Calculated properties

When FeSn2 (I4/mcm) is calculated with GGA-PBEsol, the 300 K current-weighted mean free path of conduction electrons is 19 nm and the current spin polarisation magnitude abs(P) is 0.0 %. When MnB4 (Pnnm) is calculated with GGA-PBEsol, the 300 K current-weighted mean free path of conduction electrons is 12 nm and the current spin polarisation magnitude abs(P) is 0.0 %. We ran GGA-PBEsol on orthorhombic MnFeP (Pnma) and found that its 300 K current-weighted mean free path of conduction electrons is 2.7 nm and its current spin polarization (majority spin positive) is 47 %. When tetragonal FeCoRh4Ga2 (P4/mmm) is calculated with GGA-PBEsol, the 300 K current-weighted mean free path of conduction electrons is 47 nm and the current spin polarization (majority spin positive) is 98 %. We ran GGA-PBEsol on BaGdO2 (R-3m) and found that its 300 K current-weighted mean free path of conduction electrons is 7.6 nm and its current spin polarisation magnitude abs(P) is 0.0 %. When tetragonal Ni8Ge (I4/mmm) is calculated with GGA-PBEsol, the 300 K current-weighted mean free path of conduction electrons is 23 nm and the current spin polarization (majority spin positive) is 59 %. We ran GGA-PBEsol on cubic ZnMn2Te4 (Fd-3m) and found that its 300 K current-weighted mean free path of conduction electrons is 4.0 nm and its current spin polarization (majority spin positive) is 34 %. When Co2FeGa (Fm-3m) is calculated with GGA-PBEsol, the 300 K current-weighted mean free path of conduction electrons is 22 nm and the current spin polarization (majority spin positive) is 89 %.